| crystal | system | functional | remark | CTL (0/-1) relative to the o-Hf0.5Zr0.5O2 VBM [eV] |
|---|---|---|---|---|
| Si_Hf near the o-phase Hf0.5Zr0.5O2(100)/amorphous SiO2 heterointerface | d = 0.1 Å from interface 1 into a-SiO2, local coordination 6 × O | TASK | one site in one model; one charge is only metastable; includes a wider rearrangement of the stack; not converged with the cell's size; the same calculation in HSE06 missed its lab check | 5.21 |